Simulation summary

DFT-r2SCAN predicts that Ca$_{4}$TeSeF$_{4}$ [Cmmm, orthorhombic] has a mean distance from Se to its 20 nearest neighbours of 3.543 Å.